{"formula": "regular Si-Si bond with added NH near the interface of SiO2 on Si(001) (model 3)", "case": "Si side of interface 1, d = 1.6 Å", "xc": "r²SCAN", "remark": "one site in one model; a lower structure may be missing; not checked against measurements", "passivation reaction energy (negative if exothermic) exchanging atoms with N2 molecules and H2 molecules (Fermi level at mid-gap of Si) [eV]": -1.38, "passivation reaction energy (negative if exothermic) from NH3, releasing H2 (Fermi level at mid-gap of Si) [eV]": -0.39}
{"formula": "pseudomorphic V film on Ni(100)", "xc": "PBEsol", "remark": "the same calculation in r2SCAN+rVV10 missed its lab check on wetting", "ΔE per atom for adding monolayer 1 from unstrained bulk metal (< 0 for wetting) [eV]": 0.05, "energy change per atom on transferring metal from its unstrained bulk to monolayer 2 [eV]": -0.21, "energy change per atom on transferring metal from its unstrained bulk to monolayer 3 [eV]": 0.17, "Δγ = (EML/sub − E_sub − N E_bulk)/A [J m-2]": 0.13, "overlayer-to-subsurface energy difference per atom, E_sub − E_surf, for the first ML capped by one substrate layer [eV]": -0.59}
{"formula": "α-cristobalite SiO2(101) with 2.4 OSiMe3 and 2.4 OH per nm²", "case": "F atom (in C2HF3O2; bonded to C; one of 3 alike) of reacted CF3COOH (turned into C3H4F3O2 (with CH3 from the slab, on Si)), coverage 0.61 per nm²", "xc": "HSE06 ΔSCF on r2SCAN+rVV10 geometries", "remark": "its lab check passed, but had no case like this; one of several forms of this termination; other products may be lower", "F 1s core-electron binding energy (CEBE) from the adsorbate-free substrate's vacuum level on a scale anchored to one measured line [eV]": 693.03}
{"formula": "the gas-phase reaction CrI3 → CrI2 + I", "xc": "a collision-limit estimate on CCSD(T)//PBE0-D3(BJ)", "remark": "not checked against measurements; a large T1 diagnostic; the program warned about an electronic state", "log10 of the upper limit to the high-pressure-limit rate constant (s⁻¹) at 200 °C": 2.7, "log10 of the upper limit to the high-pressure-limit rate constant (s⁻¹) at 300 °C": 5.2, "log10 of the upper limit to the high-pressure-limit rate constant (s⁻¹) at 400 °C": 6.9}
{"formula": "Ag at the Σ7 (321)[-111] symmetric tilt grain boundary in fcc Cu", "case": "one solute atom per 0.96 nm²", "xc": "RPBE", "remark": "only its sign in r2SCAN was checked against measurements", "Rice-Wang strengthening energy per solute atom (positive = strengthening, negative = embrittling), solute in its most stable site on either fracture surface [eV]": -0.28}
{"formula": "gas-phase dissociative ionization e⁻ + ZnCl(Me-amd) → ZnCl⁺ + Me-amd + 2 e⁻", "case": "Me-amd: N,N'-dimethylacetamidinato", "xc": "B2GP-PLYP-D3(BJ)//ωB97X-D3(BJ)", "remark": "not checked against measurements", "0 K thermochemical limit for the reaction [eV]": 12.75}
{"formula": "gas-phase reaction SeCl(OMe) → SeCl + OMe", "xc": "CCSD(T)//PBE0-D3(BJ)", "remark": "not checked against measurements", "bond strength as the dissociation enthalpy at T = 298 K [kJ mol⁻¹]": 231.3}
{"formula": "Ce-substituted HfO2 with the tetragonal P42/nmc structure and an Ce cation fraction of 12.5%", "case": "in-plane lattice fixed to the polar phase's (001) plane at +2% biaxial strain, most stable orientation of this phase, one Hf28Ce4O64 special quasirandom structure", "xc": "r2SCAN+rVV10", "remark": "the tetragonal cell is distorted, and is tetragonal only on average", "effective coordination number of cerium": 6.5, "average bond length of Ce [Å]": 2.254, "effective coordination number of hafnium": 6.5, "average bond length of Hf [Å]": 2.124, "effective coordination number of oxygen": 3.3, "average bond length of O [Å]": 2.138}
{"formula": "Al(CH3)F(ads) → Al(CH3)(ads) + F(ads) on Al-terminated Al3Ti(110)", "xc": "harmonic transition-state theory on r2SCAN+rVV10//rev-vdW-DF2", "remark": "the same calculation in rev-vdW-DF2 missed its lab check on barriers", "log10 k_fwd (s⁻¹) at 200 °C": 6.9, "log10 k_fwd (s⁻¹) at 300 °C": 8.0, "log10 k_fwd (s⁻¹) at 400 °C": 8.7, "common logarithm of the rate constant of the back reaction in s⁻¹ per site, at 300 °C and unit coverages": 11.5}
{"formula": "single Mo adatom on W(110) with 0.25 ML Al substituted into the top layer", "xc": "transition-state theory on PBEsol with r2SCAN+rVV10's prefactor", "remark": "not checked against measurements; the added element's arrangement is assumed", "hopping rate per path in the easiest direction at 25 °C [s⁻¹]": 3e-15, "hopping rate per path in the easiest direction at 100 °C [s⁻¹]": 8.5e-10, "hopping rate per path in the easiest direction at 250 °C [s⁻¹]": 0.0014, "hopping rate per path in the easiest direction at 400 °C [s⁻¹]": 3.9}
{"formula": "diamond (carbon)", "case": "zinc interstitial defect, charge-neutral", "xc": "PBEsol (partly with r2SCAN force constants) + T-matrix and Boltzmann transport", "remark": "the same calculation in r2SCAN missed its lab check; rough, as it's largely extrapolated to long waves; from a small supercell, whose images affect the defect strongly", "phonon thermal conductivity at 300 K and a defect density of 1 × 10²¹ cm⁻³ [W/mK]": 129}
{"formula": "corundum (aluminum(III) oxide)", "case": "indium interstitial defect, in the most stable geometry along its diffusion pathway", "xc": "HSE06", "remark": "a rival form or path lies close; not checked against measurements", "ΔV_rel (q = +1, EF = EV) [Å^3]": 28.3, "relaxation volume of the defect with charge +1, electron chemical potential at the CBM [Å^3]": 36.5}
{"formula": "Ir(111) with adsorbed Ir(C2H4)Cl2", "xc": "rev-vdW-DF2", "remark": "this method missed its lab check; some starts fell apart, so it may be short-lived", "E_f (vs. Ir(s), CH4(g), HCl(g), H2(g)) [eV]": 0.46}
{"formula": "Hf0.5Zr0.5O2 (polar orthorhombic, No. 29) doped with La on 3.12% of cation sites and F on 1.56% of anion sites", "case": "zero external stress, one Zr16Hf15LaO63F SQS supercell, one domain, index 1 for the long axis and 3 for the polar axis, pointing along P relative to fluorite", "xc": "LDA", "remark": "not checked against measurements", "d33 [pm/V]": -3.3, "d31 [pm/V]": -1.2, "d32 [pm/V]": -2.1, "d15 [pm/V]": -1.9, "d24 [pm/V]": 8.6, "d33,f (clamped film, along c) [pm/V]": -4.49}
{"formula": "bare Cu(111) versus amorphous SiO2 with 4.1 F per nm²", "case": "initial uptake of HfCl4 with no inhibitor, precursor partial pressure 10 Pa", "xc": "transition-state theory on rev-vdW-DF2//r2SCAN+rVV10 (no better than guessing on published processes)", "remark": "this method missed its lab check on sticking probabilities; first steps on ideal surfaces, not a film's selectivity; one patch of a glass that a learned potential made; the limits are for a further step that takes 1 s or no time; the slab has a lower form; this approach missed its lab check on selectivity", "lower limit of log10 of the uptake rate on Cu(111) over that on fluorinated SiO2 (150 °C)": 2.8, "lower limit of log10 of the uptake rate on Cu(111) over that on fluorinated SiO2 (250 °C)": 0.0, "lower limit of log10 of the uptake rate on Cu(111) over that on fluorinated SiO2 (350 °C)": -1.9, "upper limit of log10 of the uptake rate on Cu(111) over that on fluorinated SiO2 (150 °C)": 13.8, "upper limit of log10 of the uptake rate on Cu(111) over that on fluorinated SiO2 (250 °C)": 13.7, "upper limit of log10 of the uptake rate on Cu(111) over that on fluorinated SiO2 (350 °C)": 14.2}
{"formula": "elemental silicon", "case": "carbon–tellurium complex (C_i–Te_Si), charge +2, C1 symmetry, local vibrational mode: the 2nd highest of 5", "xc": "RPBE at r2SCAN's lattice", "harmonic mode frequency ω (64-site supercell, Brillouin zone sampled at one point) [cm⁻¹]": 712}
{"formula": "the reaction BCl2* → BCl* + Cl* on Rh(111)", "xc": "optB88-vdW//rev-vdW-DF2", "remark": "the same calculation in rev-vdW-DF2 missed its lab check", "ETS − EIS, with the adsorbed reactant as initial state [eV]": 0.18}
{"formula": "3C-SiC", "sg": "F-43m", "case": "Cu on Si's site, in its lowest form at each charge", "xc": "HSE06", "remark": "the spin is unsure; not checked against measurements", "lowest principal elastic dipole moment at charge +1 and EF = Ev (positive sign: defect expands the lattice) [eV]": -0.7, "median eigenvalue of Pij for q = +1 and EF = Ev (positive = lattice expansion) [eV]": 6.8, "largest principal elastic dipole component, q = +1, Fermi level referenced to and set at the VBM (positive sign for lattice dilation) [eV]": 6.8}
{"formula": "isolated slab with 6 metal-atom layers built from bulk ferroelectric Pca21 HfO2 in the (001) orientation", "case": "polar axis c, in-plane lattice relaxed, with areas as cut, with 1 × (OH⁻ added on the positive face and H⁺ added on the negative face) per 26 Å² cell", "xc": "HSE06 on r2SCAN+rVV10 geometries", "remark": "not checked against measurements", "surface energy (mean of both faces, relative to the crystal and free H2O at 0 K) [J m-2]": 1.2, "relative energy (references: bulk monoclinic P21/c and free H2O, 0 K) [meV per cation]": 409.0, "parent-crystal ΔE vs. bulk monoclinic (P21/c) [meV per cation]": 72.4}
{"formula": "a-InGaZnO (In:Ga:Zn = 1:1:4)", "case": "O atom (bonded to 1 In and 3 Zn; 3.87 Å from the defect) at interstitial H (charge -1; as a hydroxyl; nearest metals Ga at 2.4 Å, Zn at 2.5 Å, Zn at 2.6 Å, Ga at 2.8 Å and Ga at 3.0 Å)", "xc": "r²SCAN", "remark": "such values missed their lab check; a learned potential made the glass; it may ionize in a larger cell; metals trap two of the electrons, and in HSE06 such forms are almost never as stable as charge +1", "C_Q(¹⁷O) [MHz]": 1.72, "quadrupole asymmetry parameter η": 0.89}
{"formula": "gallium mononitride", "case": "rhodium interstitial defect, total spin moment of 1 μB in the 0 charge state and 0 μB in the -1 charge state, with a metastable structure in the 0 charge state", "xc": "DD-r2SCAN", "remark": "such values missed their lab check", "reorganisation energy λ for q = 0, starting at the q = -1 equilibrium geometry [eV]": 0.59, "Huang–Rhys factor in charge state 0, starting from the geometry of charge state -1": 11, "effective phonon energy at charge 0, 0/-1 configuration coordinate [meV]": 45, "reorganisation energy λ for q = -1, starting at the q = 0 equilibrium geometry [eV]": 0.56, "Huang–Rhys factor in charge state -1, starting from the geometry of charge state 0": 11, "effective phonon energy at charge -1, 0/-1 configuration coordinate [meV]": 44}
{"formula": "vapor-phase conversion of InCl3 and Si2H6 into InHCl2 and SiH3SiH2Cl by exchange of ligands", "xc": "CCSD(T)//ωB97X-D3(BJ)", "remark": "not checked against measurements", "ΔH_rxn at 298 K [kJ mol⁻¹]": 7.9}
{"formula": "Al3Sc", "sg": "Pm-3m", "case": "randomly placed interstitial O atoms, 12.0 per 100 lattice sites", "xc": "PBEsol", "DOS at EF [states/(eV atom)]": 0.37}
{"formula": "β-gallium sesquioxide", "sg": "#12", "case": "magnesium dopant on a gallium site, charge 0, spin 1/2, on the Ga site with 6 O at a mean 2.00 Å, about C1 symmetry, nucleus: Mg with 6 O at 1.98 to 2.15 Å, part of the defect, 2.15 Å from the atom with the most spin", "xc": "HSE06", "remark": "the isotropic part lacks core polarization", "smallest-magnitude principal value of the ²⁵Mg hyperfine tensor [MHz]": 1.38, "intermediate-magnitude principal value of the ²⁵Mg hyperfine tensor [MHz]": 2.23, "²⁵Mg HFC principal component Aii (largest in magnitude) [MHz]": 2.24}
{"formula": "a-InGaZnO (In:Ga:Zn = 4:2:3)", "case": "Ga atom (bonded to 4 O; 3.92 Å from the defect) at an O vacancy holding two H (charge +2; as one H on metal and a hydroxyl; the missing O was bonded to 3 In and 1 Zn; nearest metals In at 2.0 Å, Zn at 2.1 Å, In at 2.3 Å, In at 2.7 Å and Ga at 3.1 Å)", "xc": "HSE06 on r2SCAN geometries", "remark": "such values missed their lab check; a learned potential made the glass", "⁷¹Ga quadrupolar coupling constant C_Q [MHz]": 20.4}
{"formula": "low-density a-InGaZnO4 model with ρ = 4.75 g·cm⁻³", "case": "O atom (bonded to 2 Ga and 1 Zn; 2.91 Å from the defect) at an O vacancy holding one H (charge -1; as H on metal; the missing O was bonded to 2 In and 1 Zn; nearest metals In at 2.1 Å, In at 2.1 Å, Zn at 2.2 Å, Zn at 2.7 Å and Zn at 3.6 Å)", "xc": "HSE06 on r2SCAN geometries", "remark": "such values missed their lab check; a learned potential made the glass; metals trap two of the electrons, and in HSE06 such forms are almost never as stable as charge +1", "C_Q(¹⁷O) [MHz]": -4.26}
{"formula": "gas-phase dissociative electron attachment e⁻ + As(tBu)Cl2 → AsCl2⁻ + tBu", "xc": "r2SCAN-D4//ωB97X-D3(BJ)", "remark": "not checked against measurements; a ground state's spin is unsure", "0 K thermochemical limit for the reaction [eV]": 0.57}
{"formula": "an isolated pair of neutral Y and Pd atoms", "case": "lowest electronic state found, spin-unrestricted", "xc": "scalar-relativistic r2SCAN", "expectation value of the S² operator with the atoms 1.3 Å apart": 0.77, "expectation value of the S² operator with the atoms 1.4 Å apart": 0.76, "expectation value of the S² operator with the atoms 1.5 Å apart": 0.76, "expectation value of the S² operator with the atoms 1.6 Å apart": 0.76, "expectation value of the S² operator with the atoms 1.8 Å apart": 0.76, "expectation value of the S² operator with the atoms 2 Å apart": 0.77}
{"formula": "clean silver (111) surface", "case": "ordered monolayer of the thiol C12H10S (R-SH → RS* + ½ H2, R = biphenyl-4-yl), 3.97 × 10¹⁴ molecules/cm², 2 per cell", "xc": "rev-vdW-DF2", "remark": "without the metal adatoms that real thiolates bind", "mean count of surface attachment bonds [per molecule]": 2.5, "average S(molecule)–Ag(surface) bond distance [Å]": 2.58}
{"formula": "ZnO in the wurtzite structure", "case": "(0001) film, equibiaxial strain -2% (tensile positive)", "xc": "r²SCAN", "remark": "not checked against measurements", "thickness-mode electromechanical coupling coefficient kt² [%]": 4.8}
{"formula": "MgSiO3 in the amorphous state", "case": "reaction Si-O + HF → Si-F + H-O of one molecule with one Si-O bond, single site picked for low TS energy, d(Si–O) = 1.59 Å, attacked Si coordination 4 O, leaving O coordination 1 Si + 2 Mg, angles to the bond at that O = 90°, 135°", "xc": "transition-state theory on r2SCAN+rVV10", "remark": "not checked against measurements; a learned potential made the glass; other bonds change too; the highest of 2 saddles; includes the molecule's move from another atom, where it may react more easily; the attacked bond doesn't fully break; no tunnelling or back reaction", "lg A at 25 °C (prefactor A in s⁻¹, incl. ZPVE contribution)": 11.6, "lg A at 400 °C (prefactor A in s⁻¹, incl. ZPVE contribution)": 12.3, "lg A at 900 °C (prefactor A in s⁻¹, incl. ZPVE contribution)": 12.5}
{"formula": "amorphous In-Zn oxide (In:Zn = 1:1)", "case": "O atom (bonded to 4 In; 2.57 Å from the defect) at an O vacancy holding two H (charge 0; as two H on metals; the missing O was bonded to 4 In; nearest metals In at 2.1 Å, In at 2.1 Å, In at 2.3 Å, In at 2.5 Å and In at 3.5 Å)", "xc": "r²SCAN", "remark": "not checked against measurements; a learned potential made the glass; includes a lasting rearrangement of the glass; with the core hole its sign may differ", "initial-state contribution to the O 1s binding energy shift from the average over O atoms in the defect-free film [eV]": 0.06, "initial-state O 1s core-level shift (CLS) from the same atom's binding energy in the pristine structure [eV]": 0.10}